Simulation summary

crystal & symmetry & case & method & DOS near EF (about ±0.4 eV) [states/eV per atom] \\
\hline
N2TiZr2 & C2/m & Vac_Zr⁰ (4-fold site), 30-atom supercell & optPBE-vdW & 0.482 \\
CuMgNiY & F-43m & - & HSE06 & 0.542 \\